Compound & Case & Method & Remark & Result \\
\hline
ZrCl$_4$ on chlorinated monoclinic HfO$_2$($\bar{1}$11) with 2.3 singly coordinated (terminal) and 6.9 bridging Cl per nm² & 0.76 intact molecules per nm² & HSE06-D3//r²SCAN+rVV10 & not checked against measurements & electronic adsorption energy ΔE$_{ads}$, exothermic negative -0.80 eV \\
benzene adsorbed on bare Co(0001) & 1.19 intact molecules per nm² & vdW-DF2 & the same calculation in r2SCAN+rVV10 missed its lab check & electronic adsorption energy ΔE$_{ads}$, exothermic negative -0.46 eV \\
H$_2$S adsorbed on OH-terminated amorphous SiO$_2$ (4.1 OH nm⁻²) & 0.69 intact molecules per nm² & RPA+rSE@PBEsol//r²SCAN+rVV10 & the same calculation in CCSD(T)-corrected RPA+rSE missed its lab check; one small patch, and a learned potential made the glass; the surface is metastable, as it has a lower form & electronic adsorption energy ΔE$_{ads}$, exothermic negative -0.47 eV \\
SiF$_4$ adsorbed on H-terminated Ge(100)-(2×1) with one H per dimer atom & 0.78 intact molecules per nm² & rev-vdW-DF2//r²SCAN+rVV10 & not checked against measurements & electronic adsorption energy ΔE$_{ads}$, exothermic negative -0.19 eV \\
SiCl4 adsorbed on Mo/Si-terminated tetragonal MoSi2(110) & - & r²SCAN+rVV10//rev-vdW-DF2 & the same calculation in rev-vdW-DF2 missed its lab check & adsorbate binding energy (negative = attractive) -1.62 eV; reaction energy to form it from the gases HCl, SiH$_4$ and H$_2$ -4.95 eV \\
AlMe2Cl adsorbed on Ir(111), with a quarter layer of O in fcc hollows (2×2) & coverage 0.98 per nm², intact & vdW-DF2 & not checked against measurements; counts from the monomer, though the vapour can be largely dimers; at best metastable, as a reacted form is lower in r2SCAN+rVV10 & electronic adsorption energy ΔE$_{ads}$, exothermic negative -1.52 eV \\
CH$_2$ adsorbate on a hydroxylated α-Al$_2$O$_3$(0001) surface with a bridging OH coverage of 15.3 per nm² & 0.73 intact molecules per nm² & rev-vdW-DF2//r²SCAN+rVV10 & not checked against measurements; at best metastable, as a reacted form is lower in r2SCAN+rVV10 & electronic adsorption energy ΔE$_{ads}$, exothermic negative -1.70 eV \\
CH$_3$C(CH$_2$)NH$_2$* on Cu(111) & - & rev-vdW-DF2 & this method missed its lab check & adsorbate binding energy (negative = attractive) -0.85 eV; reaction energy to form it from the gases CH$_4$, NH$_3$ and H$_2$ 2.39 eV \\
CH$_3$ adsorbed on Mo(110) already carrying 2.7 CH$_2$CHCH$_2$ adsorbates per square nanometre & slab cell with a surface area of 1.12 nm² & optB88-vdW//rev-vdW-DF2 & the same calculation in rev-vdW-DF2 missed its lab check on clean surfaces & adsorbate binding energy (negative = attractive) -2.37 eV; adsorption energy difference from the bare surface (positive if weaker) 0.20 eV \\
acetic acid adsorbed on hydroxylated wurtzite ZnO(0001), with 5.6 bridging OH per nm² & coverage 0.92 per nm², intact & ωB97M-V//r²SCAN+rVV10 & not checked against measurements; the slab has an unscreened polarization field; at best metastable, as a reacted form is lower in r2SCAN+rVV10; a bond of the surface opens & electronic adsorption energy ΔE$_{ads}$, exothermic negative -1.23 eV \\
SiF$_2$/IrSi(011), Si-terminated, axes b < a < c & - & optB88-vdW//rev-vdW-DF2 & the same calculation in rev-vdW-DF2 missed its lab check & adsorbate binding energy (negative = attractive) -2.75 eV; reaction energy to form it from the gases HF, SiH$_4$ and H$_2$ -3.94 eV \\
SiH$_2$I$_2$ adsorbed on H-terminated Si(100)-(2×1) with one H per dimer atom & 0.85 intact molecules per nm² & r²SCAN+rVV10 & not checked against measurements & electronic adsorption energy ΔE$_{ads}$, exothermic negative -0.37 eV \\
EtSH adsorbed on fluorinated anatase TiO2(101), with 5.2 terminal F and 5.2 bridging F per nm² & 0.86 intact molecules per nm² & RPBE-D3//r²SCAN+rVV10 & not checked against measurements; the gap nearly closes, so it's sensitive to the cell and method & electronic adsorption energy ΔE$_{ads}$, exothermic negative -0.38 eV \\
SiMe3(NEt2) adsorbed on Ru(0001), with a full layer of H in fcc hollows & 0.99 intact molecules per nm² & rev-vdW-DF2 & not checked against measurements; at best metastable, as a reacted form is lower in r2SCAN+rVV10 & electronic adsorption energy ΔE$_{ads}$, exothermic negative -0.64 eV \\
SiI$_2$ on the Si-terminated (110) surface of Mo$_3$Si & - & optB88-vdW//rev-vdW-DF2 & the same calculation in rev-vdW-DF2 missed its lab check; some starts fell apart, so it may be short-lived & adsorbate binding energy (negative = attractive) -2.90 eV; reaction energy to form it from the gases HI, SiH$_4$ and H$_2$ -3.02 eV \\
AlCl3 adsorbed on bare diamond(100), with symmetric dimers (2×1) & coverage 0.99 per nm², intact & HSE06-D3//r²SCAN+rVV10 & the same calculation in r2SCAN+rVV10 missed its lab check; partly dissociated, with a bond stretched by over 18%; counts from the monomer, though the vapour can be largely dimers & electronic adsorption energy ΔE$_{ads}$, exothermic negative -2.45 eV \\
Ta(NMe2)5 adsorbed on bare bixbyite In2O3(111) & 0.56 intact molecules per nm² & rev-vdW-DF2//r²SCAN+rVV10 & not checked against measurements; partly dissociated, with a bond stretched by over 18% & electronic adsorption energy ΔE$_{ads}$, exothermic negative -1.46 eV \\
SiH$_4$ on the clean WC(0001) surface, W-terminated & 1.14 intact molecules per nm² & RPBE & the same calculation in r2SCAN+rVV10 missed its lab check; at best metastable, as a reacted form is lower in r2SCAN+rVV10 & electronic adsorption energy ΔE$_{ads}$, exothermic negative -2.11 eV \\
SiF$_2$I$_2$ on the Si-terminated (110) surface of Mo$_5$Si$_3$ & - & RPBE//rev-vdW-DF2 & the same calculation in rev-vdW-DF2 missed its lab check & adsorbate binding energy (negative = attractive) 0.48 eV; formation energy (gas-phase reference states: HF, SiH$_4$, HI, H$_2$) -2.89 eV \\
RhCp(CO)2 adsorbed on Rh(111) precovered with 5.7 NH per nm² & slab cell with a surface area of 1.57 nm² & RPBE//rev-vdW-DF2 & the same calculation in rev-vdW-DF2 missed its lab check on clean surfaces & adsorbate binding energy (negative = attractive) -0.48 eV \\
SiCl2 adsorbed on Si-terminated C54-TiSi2(111) & - & RPBE//rev-vdW-DF2 & the same calculation in rev-vdW-DF2 missed its lab check & adsorbate binding energy (negative = attractive) -1.26 eV; reaction energy to form it from the gases HCl, SiH$_4$ and H$_2$ -1.34 eV \\
SiH$_2$Cl$_2$ on Cp-covered NiSi(111) (mixed Ni/Si termination, initially 1.9 Cp ligands per nm²) & slab cell with a surface area of 1.54 nm² & optB88-vdW//rev-vdW-DF2 & the same calculation in rev-vdW-DF2 missed its lab check on clean surfaces; an adsorbed state may be short-lived & adsorbate binding energy (negative = attractive) -0.58 eV \\
SiMe3(NMe2) adsorbed on bare β-Si3N4(0001) & 0.67 intact molecules per nm² & rev-vdW-DF2//r²SCAN+rVV10 & not checked against measurements; the surface is metastable, as it has a lower form; at best metastable, as a reacted form is lower in r2SCAN+rVV10 & electronic adsorption energy ΔE$_{ads}$, exothermic negative -2.22 eV \\
CH$_3$CH$_2$CH$_3$ on the Si-terminated (111) surface of CoSi$_2$ & - & r²SCAN+rVV10//rev-vdW-DF2 & the same calculation in rev-vdW-DF2 missed its lab check & adsorbate binding energy (negative = attractive) -0.30 eV; formation energy (reference species: CH$_4$(g), H$_2$(g)) 1.21 eV \\
3-hexyne adsorbed on W(110), with half a layer of O in threefold hollows (2×1) & 0.88 intact molecules per nm² & rev-vdW-DF2 & not checked against measurements; a bond of the surface opens & electronic adsorption energy ΔE$_{ads}$, exothermic negative -3.53 eV \\
NH$_2$ on the fluorinated β-Ga$_2$O$_3$(010) surface carrying 2.9 terminal and 8.7 bridging F atoms per nm² & 0.73 intact molecules per nm² & HSE06-D3//r²SCAN+rVV10 & not checked against measurements; the surface is metastable, as it has a lower form & electronic adsorption energy ΔE$_{ads}$, exothermic negative -1.73 eV \\
HfCp(NMe2)3 adsorbed on bare rutile SnO2(110) & coverage 0.78 per nm², intact & rev-vdW-DF2//r²SCAN+rVV10 & not checked against measurements; partly dissociated, with a bond stretched by over 18%; electrons probably enter the slab's conduction band, so it's sensitive to the cell and method; a lower structure may have been missed; depends on the slab's thickness; at best metastable, as a reacted form is lower in r2SCAN+rVV10 & electronic adsorption energy ΔE$_{ads}$, exothermic negative -2.87 eV \\